First-principles data

Within DFT-PBEsol, the (0001) surface of ilmenite-type LiNbO3 [R-3] (9.4 Å film) is found to have an ionisation energy of 6.78 eV.
GaAl2N3(11-20) [P3m1] (9.4 Å thick film) was studied in HSE06@PBE, where its ionisation energy equals 6.59 eV.
Within DFT-PBE, A-type Y2O3(0001) [P-3m1] (5.9 Å thick film) is found to have an ionisation energy of 6.34 eV.
Within PBE+D3(BJ), the (010) surface of Al4P2AsSb [Cm] (4.1 Å film) is found to have an ionisation energy of 5.50 eV.
Within HSEsol, a 2D sheet of Hf3ZrS2Se4Te2 is found to have an ionisation energy of 5.51 eV.
ZrSiN2O(010) [Cc] (5.7 Å thick film) was studied in DFT-HSE06, where its ionisation energy equals 7.02 eV.
Within r2SCAN+rVV10, a (001) film of LiI (about 15 Å thick, with Ag for the outermost Li) is found to have an ionisation energy of 5.19 eV.
rock-salt PbSe(110) (15.4 Å thick film) was studied in SCAN, where its ionisation energy equals 4.70 eV.